{"formula": "TiN(100) (clean surface)", "case": "N atom (in C4H12HfN2; bonded to 2 C and Hf, and to Ti of the surface) of the adsorbed product of the step Hf(NMe2)3* → Hf(NMe2)2* + NMe2* (earlier: Hf(NMe2)4 dissociates at its bond to NMe2), coverage 0.86 per nm²", "xc": "PBEsol ΔSCF on r2SCAN+rVV10 geometries", "remark": "its lab check passed, but had no case like this; the program warned about the relaxation's electronic state; the product may have lower forms", "N 1s binding energy (referenced to the Fermi level, calibrated to one measured line) [eV]": 399.00, "ΔBE(N 1s) vs. the substrate peak [eV]": 1.57}
{"formula": "InGaZnO4 (amorphous, 6.9 surface OH per nm²)", "case": "N atom (in C4H13N2OZr; bonded to 2 C and Zr, and to Ga of the surface) of the adsorbed product of the step O-Zr(NMe2)3* + H2O → O-Zr(NMe2)2(OH)* + HNMe2 (earlier: Zr(NMe2)4 binds at O-H and loses NMe2 as HNMe2), coverage 0.86 per nm²", "xc": "HSE06 ΔSCF on r2SCAN+rVV10 geometries", "remark": "its lab check passed, but had no case like this; one small patch, and a learned potential made the glass; the surface is metastable, as it has a lower form; the product may have lower forms", "N 1s core-level binding energy (CLBE, from the surface's pre-adsorption vacuum level, aligned to one measured peak) [eV]": 403.66}
{"formula": "amorphous Si3N4 with 4.3 F and 4.3 NH per nm²", "case": "surface N atom (bonded to H and 2 Si, and to Al of the adsorbate; 0.8 Å below the adsorbate-free surface's top heavy atom) beside intact adsorbed AlCl3, coverage 0.86 per nm²", "xc": "HSE06 ΔSCF on r2SCAN+rVV10 geometries", "remark": "its lab check passed, but had no case like this; one small patch, and a learned potential made the glass; the surface is metastable, as it has a lower form", "N 1s core-level binding energy (CLBE, from the surface's pre-adsorption vacuum level, aligned to one measured peak) [eV]": 404.04, "ΔBE(N 1s) vs. the substrate peak [eV]": 1.13}
{"formula": "bare Ge(100), with buckled dimers (p(2×2))", "case": "N atom (in C6H18HfN3; bonded to 2 C, and to Ge of the surface) of the adsorbed product of the step Hf(NMe2)3* → Hf(NMe2)2* + NMe2* (earlier: Hf(NMe2)4 dissociates at its bond to NMe2), coverage 0.78 per nm²", "xc": "HSE06 ΔSCF on r2SCAN+rVV10 geometries", "remark": "its lab check passed, but had no case like this; the product may have lower forms", "N 1s core-level binding energy (CLBE, from the surface's pre-adsorption vacuum level, aligned to one measured peak) [eV]": 403.07}
{"formula": "hydroxylated anatase TiO2 (001) facet with 4.7 singly coordinated OH groups per nm²", "case": "N atom (bonded to 2 C, and to Ti of the surface) of intact adsorbed imidazole, coverage 0.78 per nm²", "xc": "HSE06 ΔSCF on r2SCAN+rVV10 geometries", "remark": "the real surface's full reconstruction is left out", "N 1s core-level binding energy (CLBE, from the surface's pre-adsorption vacuum level, aligned to one measured peak) [eV]": 405.11}
{"formula": "uncovered, distorted (100) face of TaN in its cubic phase", "case": "surface N atom (bonded to 4 Ta, and to Si of the adsorbate; 0.2 Å above the adsorbate-free surface's top heavy atom) beside intact adsorbed trisilylamine, coverage 0.65 per nm²", "xc": "RPBE ΔSCF on r2SCAN+rVV10 geometries", "remark": "its lab check passed, but had no case like this; the thin slab distorts; the surface is metastable, as it has a lower form; the slab is probably too thin, so it may be 0.4 eV off; at best metastable, as a reacted form is lower; a bond of the surface opens", "N 1s binding energy (referenced to the Fermi level, calibrated to one measured line) [eV]": 397.94, "ΔBE(N 1s) vs. the substrate peak [eV]": -0.51}
{"formula": "GaN(10-10) (clean surface)", "case": "surface N atom (bonded to 3 Ga, and to C of the adsorbate; level with the adsorbate-free surface's top heavy atom) beside intact adsorbed acetylacetone (enol), coverage 1.01 per nm²", "xc": "PBEsol ΔSCF on r2SCAN+rVV10 geometries", "remark": "its lab check passed, but had no case like this; at best metastable, as a reacted form is lower", "N 1s core-level binding energy (CLBE, from the surface's pre-adsorption vacuum level, aligned to one measured peak) [eV]": 402.47, "ΔBE(N 1s) vs. the substrate peak [eV]": 0.39}
{"formula": "surface-hydroxylated m-ZrO2(-111) (4.5 OH_br/nm²)", "case": "N atom (bonded to 2 C and Zr; one of 2 alike) of intact adsorbed Zr(NEtMe)4, coverage 0.75 per nm²", "xc": "r2SCAN ΔSCF on r2SCAN+rVV10 geometries", "remark": "its lab check passed, but had no case like this; a bond of the surface opens", "N 1s core-level binding energy (CLBE, from the surface's pre-adsorption vacuum level, aligned to one measured peak) [eV]": 402.15}
{"formula": "hydroxylated α-Al2O3(0001), with 15.3 bridging OH per nm²", "case": "N atom (in a molecule with no bond to the surface; bonded to 2 C and Si; one of 2 alike) of intact adsorbed SiH2(NEt2)2, coverage 0.73 per nm²", "xc": "r2SCAN ΔSCF on r2SCAN+rVV10 geometries", "remark": "its lab check passed, but had no case like this", "N 1s core-level binding energy (CLBE, from the surface's pre-adsorption vacuum level, aligned to one measured peak) [eV]": 402.68}
{"formula": "amorphous HfO2 and amorphous SiO2 between TiN(001) electrodes with 1.7 more O per nm²", "case": "added N atom (bonded to 1 Si at 1.67 Å and 1 Ti at 1.72 Å with an angle of 157°; 2.1 Å into the amorphous SiO2 from the electrode's outer plane) at N on O's site (2.1 Å into the amorphous SiO2 from the electrode's outer plane) in a stack", "xc": "PBEsol ΔSCF on r2SCAN geometries", "remark": "atoms' shifts narrowly missed their lab check; one small model of the interface; the stack has a lower, rebuilt form", "N 1s BE (vs. E_F, calibrated to one measured line) [eV]": 395.45, "ΔBE of N 1s (reference: mean line inside the electrode, defect absent) [eV]": -1.95, "initial-state contribution to the N 1s core-level shift relative to the mean line position inside the electrode without the defect [eV]": -2.44, "contribution of final-state effects to the nitrogen 1s XPS shift from the mean peak position inside the electrode of the defect-free system [eV]": 0.49}
{"formula": "clean Ru(0001) surface", "case": "N atom (bonded to H and 2 C, and to Ru of the surface) of intact adsorbed HNEt2, coverage 0.99 per nm²", "xc": "RPBE ΔSCF on r2SCAN+rVV10 geometries", "remark": "its lab check passed, but had no case like this", "N 1s binding energy (referenced to the Fermi level, calibrated to one measured line) [eV]": 399.64}
{"formula": "clean Mo(110) surface", "case": "N atom (in C2H6NSi; bonded to 2 C and Si) of reacted SiH3(NMe2) (split into C2H6NSi (on Mo) and 3 × H (on Mo)), coverage 0.89 per nm²", "xc": "r2SCAN ΔSCF on r2SCAN+rVV10 geometries", "remark": "its lab check passed, but had no case like this; other products may be lower", "N 1s binding energy (referenced to the Fermi level, calibrated to one measured line) [eV]": 398.34}